Relaxed structures from a DFT study of randomly placed Nb atoms on Al sites in Al (Fm-3m); 12.0 per 100 lattice sites

They can include metastable forms, forms that only their symmetry keeps from distorting, and reference structures, such as a clean host or a free molecule. Many lattices were held, and may come from another functional. Learned potentials proposed many of the starting structures, and made any amorphous part.

A periodic cell (183 Al and 25 Nb atoms), relaxed in PBEsol with the lattice free:
208
Lattice="4.0757 -9.9812 10.0419 3.994 -8.0246 -12.0574 14.126 5.9966 0.0636" pbc="T T T"
Al 18.089 -2.02 -11.961
Nb 8.046 -6.032 -10.157
Al 6.05 -8.079 -10.125
Al 12.18 -6.052 -10.055
Al 10.086 -4.091 -10.03
Al 14.126 -3.96 -9.963
Al 18.109 -4.025 -10.025
Al 16.109 -2.019 -9.94
Nb 6.001 -10.061 -8.141
Al 8.007 -8.015 -8.115
Al 10.052 -6.035 -8.118
Al 8.002 -4.072 -8.071
Al 10.093 -9.995 -8.016
Al 4.003 -8.039 -8.031
Al 12.122 -8.041 -8.004
Al 6.06 -6.082 -8.05
Al 14.093 -5.993 -8.003
Al 18.109 -5.989 -8.022
Nb 12.077 -4.034 -8.037
Al 14.044 -1.995 -7.987
Al 16.11 -3.989 -7.921
Al 16.101 -0.034 -7.919
Al 8.041 -9.982 -6.098
Nb 6.032 -8.074 -6.084
Al 10.027 -4.104 -6.091
Nb 6.02 -11.98 -6.013
Al 10.062 -11.946 -6.021
Al 10.073 -8.017 -6.042
Al 14.109 -7.984 -5.961
Al 18.119 -7.911 -6.001
Al 8.053 -6.06 -6.017
Al 4.049 -6.024 -6.002
Al 12.062 -6.019 -6.019
Al 16.078 -5.979 -6.009
Nb 2.012 -4.046 -6.007
Al 6.107 -4.005 -6.015
Al 14.045 -4.041 -5.967
Al 18.153 -4.04 -5.956
Al 12.014 -2.072 -6
Al 8.05 -1.993 -6.018
Al 14.12 -0.047 -5.971
Al 12.119 -9.984 -5.948
Al 16.108 -2.073 -5.944
Al 9.996 -14.026 -4.066
Al 4.07 -8.038 -4.052
Nb 6.068 -6.03 -4.054
Al 4.044 -4.069 -4.05
Al 10.03 -2.097 -4.075
Al 16.205 -11.967 -4.023
Al 8.044 -11.95 -3.968
Al 18.199 -10.052 -3.979
Al 10.05 -10.01 -3.993
Al 14.172 -10.025 -3.952
Al 8.01 -8.042 -3.997
Al 16.176 -7.983 -4.021
Al 10.063 -6.011 -3.975
Al 8.048 -4.034 -4.023
Al 6.06 -2.008 -4.026
Al 12.107 -0.061 -3.992
Al 16.144 -0.056 -3.955
Al 7.994 0.013 -3.973
Al 14.103 1.908 -3.954
Al 12.097 -12.029 -3.941
Al 6.112 -9.999 -3.944
Al 12.111 -8.021 -3.925
Al 20.206 -7.98 -3.899
Al 14.112 -5.99 -3.917
Al 18.207 -5.976 -3.909
Al 12.085 -4.033 -3.9
Al 16.176 -4.036 -3.912
Al 14.137 -2.051 -3.936
Al 3.998 -1.988 -2.089
Nb 10.097 -0.132 -2.087
Al 10.08 -16.031 -2.048
Al 8.064 -14.111 -1.98
Al 12.039 -13.995 -1.97
Nb 16.308 -13.937 -1.974
Nb 8.16 -9.992 -1.957
Al 16.09 -10.045 -1.966
Al 10.103 -8.055 -1.998
Al 18.168 -8.056 -1.975
Al 6.045 -8.008 -1.956
Al 14.14 -7.996 -1.989
Nb 16.191 -6.111 -1.981
Al 4.102 -6.035 -1.993
Al 8.015 -5.976 -2.016
Al 12.017 -5.983 -1.955
Al 1.97 -3.984 -2.008
Nb 6.021 -3.967 -2.014
Nb 10.023 -3.928 -1.962
Nb 8.012 -2.007 -2.032
Al 12.145 -2.025 -1.962
Al 6.076 0.022 -1.992
Al 12.034 1.995 -1.979
Al 14.022 4.06 -1.993
Al 10.033 -12.063 -1.939
Al 14.115 -12.068 -1.937
Al 6.151 -11.923 -1.918
Al 18.156 -11.939 -1.874
Al 12.108 -10.053 -1.948
Nb 20.122 -10.073 -1.94
Al 14.233 -4.023 -1.931
Al 18.148 -3.985 -1.903
Al 16.251 -1.966 -1.923
Al 14.163 -0.009 -1.905
Al 4.039 -3.935 -0.051
Al 2.035 -1.96 -0.098
Al 10.112 1.984 -0.059
Al 7.996 -16.024 -0.014
Nb 10.032 -14.105 0.022
Al 8.11 -12.043 0.002
Al 10.085 -9.999 0.05
Al 14.107 -10.023 0.024
Al 6.089 -9.943 -0.02
Al 20.158 -8.055 -0.007
Al 8.106 -8.001 0
Al 12.118 -8.015 -0.012
Al 18.176 -6.078 0.027
Al 6.026 -5.981 0.022
Al 10.039 -5.987 -0.003
Al 14.151 -6.016 -0.023
Al 12.114 -4.051 -0.004
Al 16.218 -4.062 -0.005
Al 8.054 -3.926 0.04
Al 6.038 -1.988 -0.02
Al 14.166 -2.019 -0.018
Al 8.111 -0.1 -0.002
Al 4.077 -0.001 -0.038
Al 12.11 -0.021 0.002
Al 16.205 -0.003 0.048
Al 14.058 2.063 0.004
Al 12.042 -12.031 0.068
Nb 16.071 -11.997 0.064
Al 18.14 -10.052 0.071
Nb 4.031 -7.998 0.12
Al 16.118 -8.027 0.066
Nb 10.191 -2.032 0.141
Al 6.179 2.041 0.059
Nb 12.025 4.089 0.082
Al 2.022 -3.964 1.904
Al 8.057 -14.045 2.013
Al 6.067 -12.007 2.02
Al 10.053 -12.015 2.028
Al 6.072 -8.006 2.009
Al 10.13 -8.003 2.046
Al 8.088 -6.009 2.025
Al 12.108 -6.017 2.026
Al 4.044 -5.945 2.008
Al 18.197 -4.072 2.012
Al 14.138 -4.031 1.977
Al 4.077 -2.031 2.024
Al 16.137 -2.017 2.03
Al 6.094 0.008 1.994
Al 14.151 0.025 1.992
Al 12.077 2.037 2.012
Al 14.109 -11.995 2.055
Al 8.093 -9.965 2.073
Al 12.128 -9.989 2.095
Al 16.095 -10.028 2.092
Al 18.172 -8.058 2.086
Al 14.124 -7.993 2.082
Al 16.163 -6.033 2.091
Al 6.088 -3.978 2.056
Al 10.128 -4.014 2.097
Al 8.122 -2.032 2.057
Al 12.176 -2.023 2.069
Al 10.137 -0.029 2.081
Al 4.021 -7.927 4.021
Al 4.037 -3.951 4.027
Al 16.162 -3.979 3.981
Al 8.103 -12.018 4.06
Nb 14.147 -9.983 4.143
Al 6.051 -9.932 4.051
Al 10.102 -9.903 4.094
Al 8.098 -7.951 4.085
Al 16.103 -8 4.1
Al 6.039 -5.969 4.07
Al 10.148 -6.01 4.105
Al 14.078 -5.951 4.076
Al 18.213 -6.022 4.093
Al 8.131 -3.995 4.095
Al 12.148 -3.975 4.118
Al 10.166 -1.994 4.148
Al 14.182 -1.956 4.053
Al 12.15 0.039 4.077
Al 16.153 0.073 4.054
Al 12.121 -7.984 4.178
Al 5.977 -11.995 5.985
Al 8.101 -9.934 6.037
Al 5.955 -7.957 6.012
Al 8.044 -5.972 6.048
Al 16.195 -5.992 5.993
Al 4.031 -5.881 6.044
Nb 18.069 -3.953 6.004
Nb 14.287 -3.919 5.981
Al 14.086 -7.982 6.105
Nb 12.103 -5.927 6.149
Al 10.117 -3.975 6.129
Al 12.212 -1.977 6.085
Al 16.17 -1.944 6.05
Nb 10.057 -7.907 6.158
Al 6 -9.957 7.95
Al 3.969 -8.035 8.033
Al 8.041 -7.921 8.029
Al 14.219 -5.86 8.017
Al 12.217 -7.986 8.064
Al 16.163 -3.971 8.073
Al 10.185 -5.972 8.158

A periodic cell (183 Al and 25 Nb atoms), relaxed in PBEsol with the lattice free:
208
Lattice="4.0261 -8.1053 -11.9677 -12.118 4.0904 -8.0173 7.9796 12.0753 -3.9583" pbc="T T T"
Al -0.108 5.994 -21.969
Al -2.072 3.954 -21.948
Al -4.159 0.102 -19.967
Al -4.099 3.99 -19.988
Al -0.053 4 -19.951
Al -6.13 -1.948 -19.945
Al -2.09 2 -19.937
Al -2.06 6.008 -19.946
Al 1.91 6.043 -19.902
Al -0.113 8.036 -19.871
Al -4.113 -1.975 -17.961
Al -2.116 0.017 -17.964
Nb -0.088 1.969 -17.994
Al -2.038 3.999 -17.964
Al 5.963 3.975 -17.991
Al -4.117 6.012 -17.986
Nb 4.024 6.057 -18.015
Al -6.117 -4.044 -17.887
Al -8.099 -2.03 -17.929
Al -6.127 0.037 -17.946
Al -4.136 2.035 -17.948
Al 3.962 1.988 -17.902
Al 1.923 4.074 -17.886
Al -0.103 6.094 -17.893
Al 1.974 8.047 -17.911
Al -2.138 8.075 -17.907
Al -0.052 10.082 -17.891
Al 0.012 -4.088 -16.02
Al 1.954 -2.047 -15.986
Al -4.05 0.003 -15.956
Al -6.131 2.029 -15.972
Al -2.032 1.978 -15.962
Al -4.096 4.03 -16.012
Al 3.947 4.074 -15.977
Al 6.005 5.987 -15.983
Al 1.956 6.093 -15.952
Al -4.174 8.037 -15.953
Al -3.987 -3.98 -15.922
Al -6.035 -2.046 -15.935
Al -1.969 -2.048 -15.935
Al -8.039 -0.057 -15.931
Al 0.049 -0.065 -15.929
Al 3.845 -0.041 -15.879
Nb 1.965 2.034 -15.872
Al 5.97 1.981 -15.937
Al 8.037 3.939 -15.917
Nb -0.14 4.09 -15.922
Al -2.095 6.06 -15.945
Al 3.949 7.997 -15.943
Al -0.03 8.125 -15.927
Al -2.102 10.113 -15.934
Al 2.016 10.083 -15.88
Al 0.071 -6.212 -13.963
Al 2.019 -4.169 -13.968
Al -1.962 -4.082 -13.985
Al 5.911 -0.081 -13.978
Al -10.034 0.014 -13.979
Al -6.04 0.069 -13.958
Al -0.016 2.049 -13.95
Al -8.102 2.05 -14.016
Al -4.093 2.059 -14.037
Al 3.976 2.058 -14.002
Al -6.12 4.035 -14.005
Al -2.102 4.025 -13.96
Al 5.976 4.016 -13.954
Al 1.96 4.061 -14.023
Al -4.123 6.005 -13.986
Al -0.042 6.118 -14.02
Al -6.167 8.022 -14.001
Al -2.133 8.062 -14.011
Al -4.161 10.103 -14.019
Al -0.033 10.117 -13.965
Al -2.109 12.102 -13.974
Nb 0.079 -2.174 -13.92
Nb 3.877 -2.13 -13.91
Al -4.024 -1.97 -13.94
Al -1.956 -0.032 -13.942
Al 1.941 -0.027 -13.928
Al 8.056 1.948 -13.931
Nb 10.07 3.91 -13.902
Al 8.079 5.95 -13.852
Al 3.948 6.09 -13.885
Al 6.083 7.948 -13.899
Al 4.012 9.944 -13.935
Nb 1.918 8.117 -13.845
Al 3.906 0.002 -12.053
Nb 2.052 2.102 -12.07
Al 0.049 -4.17 -11.971
Al 5.928 -2.022 -11.997
Al 0.031 0.049 -11.991
Al 6.029 1.9 -12.02
Al -10.06 2.004 -12.01
Al -2.116 2.045 -12
Al 8.022 3.932 -11.973
Al -0.037 4.043 -12.019
Al -8.124 4.064 -11.987
Al -6.138 6.016 -11.973
Al -2.104 6.067 -11.97
Al -4.173 8.039 -12.02
Al -0.142 8.065 -11.982
Al -6.164 10.065 -12.046
Al -2.14 10.057 -12.044
Al 1.951 10.147 -11.986
Al -4.158 12.074 -12.014
Al -0.07 12.111 -12
Al -2.175 14.119 -12.002
Al 2.07 -6.136 -11.922
Al 3.993 -4.049 -11.908
Al -1.975 -2.067 -11.949
Al 1.969 -2.068 -11.901
Al -7.983 0.07 -11.918
Al -4.031 0.064 -11.948
Al -6.05 2.105 -11.921
Al -4.093 4.05 -11.917
Al 3.999 4.063 -11.943
Nb 6.009 5.951 -11.927
Al 10.015 5.957 -11.927
Al 1.868 6.105 -11.945
Al 3.972 7.986 -11.948
Nb 8.06 8.066 -11.86
Nb 1.859 8.147 -10.055
Al 5.963 -0.051 -10.022
Al -2.014 0.007 -9.988
Al 1.94 0.086 -9.998
Al -6.035 0.165 -9.968
Al 4.004 1.962 -10.028
Nb -0.167 2.125 -10.014
Al 1.952 4.01 -10.003
Al 6.014 3.959 -9.978
Al -10.14 4.093 -10.025
Nb -0.111 5.982 -10.01
Al -8.201 6.061 -9.974
Al -4.163 6.118 -9.961
Al 3.956 6.119 -9.987
Al 6.048 8.028 -9.971
Al -6.171 8.089 -10.005
Al -2.132 8.057 -10.013
Al 3.98 9.97 -9.971
Al -4.122 10.088 -10.022
Al -0.112 10.127 -10.021
Al -2.123 12.12 -10.033
Al 1.872 12.193 -10.007
Al -0.18 14.138 -10.021
Al 2.049 -4.044 -9.896
Al 3.988 -2.057 -9.893
Al 0.026 -2.046 -9.932
Al -8.158 2.106 -9.95
Nb -3.974 2.08 -9.895
Al -6.152 4.08 -9.904
Al -2.099 4.11 -9.926
Al 7.992 5.99 -9.949
Al 2.007 2.011 -8.059
Al 3.954 12.073 -8.058
Al -2 -2.019 -8
Nb 4.011 -0.051 -8.026
Al -4.048 0.009 -8.016
Al -0.059 0.109 -8.012
Al 5.957 1.935 -7.988
Al -6.144 2.151 -8.019
Nb -12.033 4.097 -8.002
Al -4.077 4.109 -8.001
Al 3.961 4.061 -8.023
Al 5.991 6.018 -7.961
Al -6.173 6.089 -7.982
Al -2.047 6.076 -7.988
Al 1.913 6.129 -8.031
Nb 8.047 7.995 -8.01
Al -4.113 8.12 -8.026
Al -0.126 8.079 -8.045
Al 3.911 8.105 -7.987
Al -2.091 10.115 -8.019
Al 1.881 10.072 -7.981
Nb 5.981 10.083 -8.02
Al -0.097 12.139 -7.997
Al 2.015 -1.992 -7.941
Al -1.991 2.124 -7.938
Nb -8.279 4.128 -7.922
Nb 0.049 4.077 -7.92
Nb -4.099 2.048 -6.122
Al -6.112 4.054 -6.05
Al -4.082 6.113 -6.061
Al 0.041 -2.006 -5.971
Al -2.047 0.045 -6.031
Al 2.013 0.015 -6.034
Al 3.971 1.943 -6.012
Al 0.065 2.064 -5.968
Al -2.029 4.008 -6.01
Al 1.998 4.017 -5.952
Al -0.088 6.108 -6.013
Al 3.91 6.061 -6
Nb 5.917 8.007 -5.966
Nb -2.078 8.118 -6.037
Al 7.95 10.038 -5.991
Al 4.003 10.093 -5.99
Al 6.037 12.051 -6.01
Al 1.892 8.09 -5.925
Al -0.018 0.025 -4.072
Al -2.079 2.016 -4.053
Al -6.012 2.066 -4.058
Nb 2.011 1.971 -3.995
Al -0.028 3.988 -3.958
Al 3.92 3.996 -3.972
Al 1.884 6.094 -3.952
Al 6.036 10.042 -3.966
Al 3.981 8.056 -3.936
Al 0.041 1.921 -2.012
Al 1.932 4.02 -2.009
Al 3.966 6.023 -2

A periodic cell (183 Al and 25 Nb atoms), relaxed in PBEsol with the lattice free:
208
Lattice="0.0403 8.0544 12.0925 0.0104 -12.0782 8.0593 15.9885 0.0153 0.0434" pbc="T T T"
Al 3.952 -0.006 0.02
Al 0.028 -0.022 0.059
Al 0.05 -2.054 2.016
Al 3.934 -2.027 2.036
Nb 8.051 -2.018 1.97
Nb 11.899 -1.904 2.034
Al 5.985 -0.098 2.008
Al 1.984 -0.024 2.042
Al 9.944 0.07 2.038
Al 14.025 -0.024 2.073
Nb 0.015 -4.064 3.972
Al 4.041 -3.99 4.044
Al 8.025 -4.033 3.961
Al 11.965 -4.007 3.977
Al 6.074 -2.029 4.034
Al 9.958 -2.029 4.041
Al 14.005 -2.018 4.034
Al 4.025 -0.031 4.028
Al 7.951 -0.005 4.005
Al 11.978 0.006 4.048
Al 2.031 2.009 4.026
Al 9.968 2.018 3.998
Al 14.014 2.015 4.037
Al 5.983 2.082 4.006
Al 1.998 -2.045 4.075
Al 0.029 -0.032 4.056
Al 6.094 -8.018 5.969
Al 4.094 -6.015 6.017
Al 7.995 -5.989 6.035
Al 11.973 -6.01 6.011
Al 2.059 -4.04 6.046
Al 9.918 0.004 6.023
Al 11.985 2 6.024
Al 0.024 2.053 5.99
Al 4.042 2.07 6.03
Al 10.003 -8.013 6.075
Al 14.001 -7.974 6.15
Al 1.994 -7.918 6.051
Nb 15.96 -5.894 6.141
Al 6.047 -4.005 6.089
Al 10.023 -4.039 6.081
Al 13.939 -3.999 6.053
Nb 0.023 -2.136 6.083
Al 11.975 -2.052 6.07
Al 4.06 -2.035 6.078
Al 7.998 -2.023 6.127
Al 2.01 -0.057 6.069
Al 14.052 -0.057 6.088
Al 6.011 -0.002 6.076
Al 7.982 2.066 6.053
Al 13.991 4.045 6.124
Nb 11.935 0.011 7.937
Nb 2.036 2.032 7.947
Al 2.015 -10.019 8.043
Al 4.053 -8.006 8.037
Al 0.076 -0.026 8.029
Al 3.967 -0.039 8.037
Al 10.002 1.997 8.031
Al 11.988 -12.034 8.114
Al 5.989 -10.047 8.095
Al 9.993 -10.026 8.125
Al 14.018 -10.003 8.141
Nb 0.031 -7.998 8.108
Al 7.976 -8.01 8.126
Al 11.965 -7.961 8.071
Al 2.013 -6.006 8.06
Al 6.05 -5.99 8.139
Al 10.006 -6.019 8.092
Al 4.001 -4.032 8.12
Nb 8.068 -4.004 8.083
Al 2.016 -2.057 8.078
Al 6.041 -2.055 8.123
Al 10.04 -2.027 8.065
Al 13.958 -1.979 8.053
Al 8.011 0.011 8.099
Al 14.015 1.943 8.07
Al 6.027 2.046 8.094
Al 0.042 4.029 8.103
Nb 4.049 4.008 8.116
Al 12.044 3.998 8.071
Al 8.024 4.051 8.061
Al 14.013 -6.043 8.226
Al 12.054 -4.103 8.156
Al 15.966 -3.968 8.224
Al 0.081 -10.015 10.048
Nb 4.026 -1.971 10.027
Al 2.017 0.006 9.993
Al 6.028 -0.008 10.048
Al 12.003 1.966 10.043
Al 10.044 4.064 10.014
Al 8.019 6.058 10.01
Al 4.021 -10.093 10.074
Al 7.93 -10.019 10.086
Al 12.016 -10.011 10.113
Nb 2.111 -8.057 10.079
Al 9.997 -8.063 10.089
Nb 5.899 -8.03 10.078
Al 13.992 -8.011 10.124
Al 0.073 -6.068 10.14
Nb 11.894 -6.115 10.128
Al 3.951 -6.002 10.111
Nb 8.15 -5.972 10.117
Al 10.071 -3.968 10.133
Al 1.991 -3.934 10.139
Al 6.086 -3.941 10.094
Al 8.151 -2.002 10.101
Al 12.033 -1.88 10.085
Al 10.074 -0.014 10.066
Al 13.989 0.009 10.08
Al 4.001 2.021 10.072
Nb 16.012 2.014 10.084
Al 8.049 2.052 10.059
Al 2.034 3.935 10.055
Al 6.009 4.042 10.103
Al 14.008 4.016 10.064
Al 3.96 6.021 10.091
Al 12.021 6.01 10.082
Al 0.05 6.07 10.058
Al 13.941 -4.039 10.166
Al 15.908 -1.955 10.219
Al 3.991 -4.01 12.032
Al 11.981 -4.017 12.037
Al 3.996 0.001 12.046
Al 10.054 2.063 12.024
Al 14.024 2.073 12.048
Al 0.035 4.009 12.034
Al 0.039 -8.023 12.092
Al 3.996 -7.97 12.085
Al 7.999 -8.014 12.065
Al 11.979 -8.047 12.125
Al 13.918 -6.086 12.14
Al 6.046 -6.009 12.062
Al 8.106 -3.951 12.103
Al 5.982 -1.997 12.072
Al 2.107 -1.917 12.057
Al 8.066 -0.03 12.087
Al 2.003 1.908 12.135
Al 6.007 1.999 12.115
Al 8.046 4.041 12.069
Al 12.033 4.077 12.133
Al 2.006 5.994 12.072
Al 6.018 6.019 12.098
Al 10.025 6.046 12.058
Al 8.003 8.046 12.107
Nb 1.967 -5.955 12.165
Al 10.034 -6.032 12.172
Al 15.931 -4.016 12.161
Nb 13.916 -2.013 12.194
Nb 10.139 -1.915 12.168
Al 16 -0.003 12.162
Al 12.064 0.058 12.164
Al 3.968 3.975 12.156
Al 14.01 6.043 12.153
Al 8.049 1.954 14.042
Nb 10.034 3.949 14.034
Al 2.054 -7.976 14.138
Al 10.049 -8.025 14.146
Al 3.99 -6.065 14.125
Al 8.024 -6.002 14.14
Al 2.091 -4.002 14.091
Al 6.007 -4.025 14.082
Al 8.113 -2.025 14.124
Al 6.043 -0.063 14.087
Al 12.072 2.038 14.137
Al 2.039 4 14.134
Al 6.031 4.035 14.111
Al 14.004 4.075 14.146
Al 6.019 -7.988 14.164
Al 12.036 -6.001 14.213
Al 16.019 -5.999 14.216
Al 10.1 -3.98 14.154
Al 13.938 -4.022 14.158
Al 12.052 -2.072 14.236
Al 4.043 -2.05 14.177
Al 15.994 -2.005 14.163
Nb 2.077 -0.121 14.185
Al 10.12 -0.044 14.176
Al 14.01 -0.008 14.171
Al 0.098 1.909 14.168
Al 3.995 1.953 14.156
Al 5.985 -6.019 16.147
Al 10.035 -5.976 16.121
Al 0.117 -4.008 16.127
Al 8.024 -3.991 16.109
Al 6.018 -2.027 16.147
Al 8.107 -0.054 16.084
Nb 4.103 0.006 16.14
Al 2.046 1.986 16.138
Al 6.093 2.02 16.062
Al 10.028 2.05 16.091
Nb 14.043 2.029 16.146
Al 2.051 -6.057 16.225
Al 14.068 -5.984 16.198
Al 3.97 -4.048 16.181
Al 2.069 -2.011 16.241
Al 10.096 -2.045 16.215
Al 12.051 0.048 16.163
Al 16.01 0.011 16.191
Nb 12.063 -4.055 16.287
Al 14.055 -2.054 16.272
Al 6.009 -4.026 18.135
Nb 2.001 -4.012 18.21
Al 10.009 -4.036 18.17
Al 14.048 -4.006 18.246
Al 0.061 -1.965 18.225
Al 4.023 -1.993 18.169
Al 8.049 -1.991 18.175
Al 12.054 -1.964 18.204
